compound, space group, case, theory, remark, result
V2Nb2CN, P3m1, -, OFR2, -, formation energy -0.8 eV/atom
Ge6Se5, C2/m, -, MACE-MPA-0 (machine-learned potential), -, bulk modulus 16 GPa
WAlO4, C2/m, +2% biaxial strain in the (100) plane, hybrid DFT (HSE06), -, longest distance from W to its first shell of neighbours 2.043 Å; strain normal to the (100) plane -1.919 %
WIr3Co2, C2/m, -1.5% uniaxial strain along [001], DFT (PBEsol), doubtful, magnetic moment 0.4 μB/atom
Sn2NbS6, -, sheet, DFT (PBEsol), -, lowest optical phonon at the zone centre (negative if imaginary) -40.28 cm⁻¹
ordered W1.5Mo1.5Pt, P-4m2, +1.2% (001) biaxial strain, DFT (r2SCAN), -, volume 16 Å³/atom
CaYPTe, R3m, fixed CaLaPTe cell, DFT (PBEsol), -, bulk modulus 40 GPa
Zr8Nb, I4/mmm, -, HISS, -, density of states within about 0.2 eV of the Fermi level 1.300 states/eV per atom
WReO6, -, nanosheet, LDA+U, doubtful, work function 7.1 eV
AmCl3, P6_3/m, -, MS0, -, magnetic moment 1.5 μB/atom
Ti6AlGa2N3, C2/m, -, DFT (PBEsol), -, elastic Debye temperature 626.4 K
Pt4Co4Ga, I4/mmm, -, PBEsol+DMFT, -, largest lasting moment of a d shell in the paramagnet 1.089 μB; largest instantaneous moment of a d shell 1.716 μB; mass enhancement of the quasiparticles 2.636